Calculated properties

## Au2Sn3(11-20) surface in R-3c, 10.9 Å slab
AM05 results
remark: doubtful: it includes the strain energy of another functional's geometry
surface energy: 0.78 J/m2

## Zr2MnCu(110) surface in P4/mmm, 4.5 Å slab
DFT (r2SCAN) results
remark: doubtful
magnetic moment per atom: 0.26 Bohr magnetons per atom